First-principles data

compound & symmetry & method & result \\
\hline
Fe3CoAs4 & Pm & r2SCAN & volume 13.9 Å³/atom \\
Ba$_{2}$Cd$_{2}$As$_{3}$ & No. 12 & r²SCAN+rVV10 & hole mass (along b) 0.19 m_e; hole mass (at 4° from the normal to the ab plane) 0.58 m_e; hole mass (at 4° from a) 6.4 m_e \\
Cs3AgF7 & P4/mbm & r2SCAN & mean spins with what they induce (Ag) 0.99 μB \\
Ba$_{2}$YZn$_{6}$ & No. 191 & r2SCAN & interband ε2 (0.5 eV) 83; interband ε2 (0.75 eV) 48; interband ε2 (1 eV) 34; interband ε2 (1.25 eV) 22; interband ε2 (1.5 eV) 17; interband ε2 (2 eV) 8.9 \\
Cs$_{2}$WOCl$_{5}$ & No. 107 & r²SCAN+U+rVV10 & magnetic moment 0.00 μB/atom \\
Mg$_{8}$RuZn$_{2}$ & No. 12 & r2SCAN & permittivity at 633 nm (ε1) -14; permittivity at 633 nm (ε2) 25 \\
La2Pd3Ga4Sn & P-4m2 & r2SCAN & states at Fermi level with spin-orbit coupling 0.52 per eV per atom \\
Fe$_{4}$Ni$_{15}$Cu & No. 123 & r2SCAN & electrons per atom (filled shells, Fe 3d) 6.6; band centre from the Fermi level (filled shells, Fe 3d) -3.76 eV; electrons per atom (filled shells, Ni 3d) 8.8; band centre from the Fermi level (filled shells, Ni 3d) -2.40 eV; electrons per atom (filled shells, Cu 3d) 9.7; band centre from the Fermi level (filled shells, Cu 3d) -3.06 eV \\
NaAg$_{3}$TiS$_{4}$ & No. 215 & r2SCAN & electron effective mass 2.20 m_e \\
WNi4 & I4/m & r2SCAN & states at the Fermi level per eV per atom of its element (W 5d) 0.63; states at the Fermi level per eV per atom of its element (Ni 3d) 0.78 \\
Cu$_{2}$AuAl$_{2}$ & No. 12 & r2SCAN & reflectance (450 nm) 62 %; reflectance (550 nm) 63 %; reflectance (633 nm) 66 %; reflectance (650 nm) 66 % \\
NaLiPbCl$_{4}$ & No. 74 & r²SCAN+rVV10 & electron density of states mass 1.1 m_e; effective density of conduction states at 300 K 2.8e+19 per cm³; distance to the next conduction band 0.21 eV; hole mass 1.4 m_e; hole density of states mass 1.7 m_e; effective density of valence states at 300 K 5.4e+19 per cm³ \\